Within r2SCAN, CuInSnS4 thiospinel (Imma, orthorhombic) is found to have a B0 of 78 GPa.